DFT-r2SCAN predicts that hexagonal CaGe4Rh6 in P-6m2 has a resistivity times mean free path along worst axis of 23.3 ×10⁻¹⁶ Ω m². DFT-r2SCAN gives orthorhombic Ir2Ti3V3 in Pmm2 a resistivity times mean free path along worst axis of 20.0 ×10⁻¹⁶ Ω m².